cubic ordered Mg0.75Zn0.25S [P-43m] by MACE-MPA-0 (machine-learned potential) → cell volume per atom 22 Å³/atom